DFT results

At the optB86b-vdW level, PdSe<sub>2</sub> (palladium selenide) (Pa-3) (remark: doubtful: it includes the strain energy of another functional's geometry) shows a formation enthalpy of -0.26 eV atom⁻¹.
According to WC, the (11-20) surface of θ-TaN (P-6m2) (4.4 Å film) has an E<sub>vac</sub> − E<sub>F</sub> of 4.21 eV. Experiment gives TaN (phase not stated) a work function of 4.3 eV (film, approximate, gate metal).
According to PBEsol, Mg substituting for In in ThNiIn (P31m) (1 in 9) has a density of states N(E) averaged over approximately E<sub>F</sub> ± 0.4 eV of 0.674 states/eV per atom.
At the PBE level, Ge substituting for Al in TiCuAl4 (I4/mmm) (1 in 16) (remark: doubtful: it includes the strain energy of another functional's geometry) shows an energy of substitution of -0.61 eV.
According to PBEsol, the (11-20) face of ordered Cd<sub>0.5</sub>Hg<sub>0.5</sub>S (R3m) (6.2 Å slab) has an ionization potential of 5.69 eV.
At the vdW-DF level, P<sub>C</sub> in Si<sub>5</sub>C (P3m1) (1 of 4 replaced) shows a density of states N(E) averaged over approximately E<sub>F</sub> ± 0.4 eV of 0.094 states/eV per atom.
According to PBE, the (010) face of ordered CdS<sub>0.6</sub>Se<sub>0.4</sub> (Cm) (6.4 Å slab) has a CBM depth below vacuum of 4.17 eV.
At the r2SCAN level, ordered Sn<sub>0.5</sub>Si<sub>0.5</sub>O<sub>2</sub> (Pnc2) shows an effective mass of electrons of 0.30 mₑ.
At the PET-OMAD-S (machine-learned potential) level, In<sub>4</sub>GaAlN<sub>6</sub> (indium gallium aluminum nitride) (Cm) shows a volume per atom of 13.8 A^3/atom.
According to PBEsol, WMo (P21/m) has an a of 2.721 angstrom, a cell length b of 4.454 angstrom, a c-axis length of 5.210 angstrom, a crystallographic density D<sub>x</sub> of 14.95 g/cm³, an avg. NN distance r<sub>NN</sub> of 2.717 angstrom and a conventional unit-cell parameter β of 100.0 °.
According to PBE, the (001) face of Ruddlesden-Popper PbBa<sub>2</sub>O<sub>4</sub> (I4/mmm) (6.7 Å slab) has a CBM depth below vacuum of 2.30 eV.
At the SevenNet-l3i5+D3(BJ) (machine-learned potential) level, an ultrathin sheet of BiSbSe<sub>3</sub> (R3m) (2-layer stack) shows an energy of cleavage of 0.41 J/m^2.
According to r2SCAN, InAlO<sub>3</sub> (indium aluminum oxide) (R3c) has a formation enthalpy of -2.52 eV atom⁻¹.
At the PBEsol level, P<sub>S</sub> in CaNa<sub>4</sub>CS (P-6m2) (1 of 4 replaced) shows an energy of substitution of 2.52 eV.
According to PBE, the (100) surface of TiNbO4 (Cmmm) (6.7 Å film) has an avg. NN distance r<sub>NN</sub> of 1.911 angstrom, a height difference between the highest and lowest nuclei in the film of 6.264 angstrom and a closest atom–atom distance of 1.823 angstrom.
At the LDA level, the (110) surface of stishovite (SiO2) (P42/mnm) (11.8 Å film) shows a γ<sub>surf</sub> of 1.63 J/m^2. Experimentally, SiO2 (amorphous) has a mean surface energy of 0.259 J/m² (296 K, heat of solution).
According to PBE, the (110) surface of β-Cu2P2O7 (C2/m) (5.2 Å film) has a γ<sub>surf</sub> of 0.32 J/m^2.
According to PBEsol, a film, in (10-10) orientation, of Nb<sub>2</sub>C (niobium carbide) (approx. thickness 8 Å, V instead of the outermost Nb) has an avg. NN distance r<sub>NN</sub> of 2.098 angstrom, a thickness t measured between outermost atomic centres of 6.291 angstrom and a distance from a substituted site to the nearest host atom in the film of 2.003 angstrom.
At the r²SCAN+D3(BJ) level, the (110) face of Na<sub>3</sub>Cl<sub>2</sub>Br (I4/mmm) (8.6 Å slab) shows a CBM depth below vacuum of 1.27 eV.
At the PBEsol level, a neutral Si vacancy (site 1 of 2) in SnSi3O8 (Cmmm) (24-atom cell) (remark: doubtful: the moment doesn't fit the electron count, so bands are partly filled on this k-mesh) shows a M<sub>tot</sub> per cell of 3.858 Bohr magnetons and a largest local magnetic moment (spin contribution) of 0.460 Bohr magnetons.
According to PBEsol, Al<sub>Mg</sub> in MgTe (magnesium telluride) (I4/mmm) ((001)-oriented, in-plane biaxial strain of +1.5%, 1 of 16 sites doped) has an a of 4.239 angstrom, a c-axis length of 5.852 angstrom, a mean distance between the dopant and its 6 nearest neighbours of 2.894 angstrom and a volume change per atom of -0.175 %.
According to r²SCAN+D3(BJ), an ultrathin sheet of 1T-VTe<sub>2</sub> (4-layer stack) has an energy of cleavage of 0.47 J/m^2.
According to PBE+D3, Cu substituting for Ag in Mg2AgZn (Fm-3m) (1 in 8) (remark: doubtful: it includes the strain energy of another functional's geometry) has an energy of substitution of 0.87 eV.
At the WC level, GeO<sub>2</sub> (I4<sub>1</sub>/amd) shows a computed band gap E<sub>g</sub> of 2.30 eV. Measurements on GeO2 (rutile, P42/mnm) find a band gap of 4.68 eV.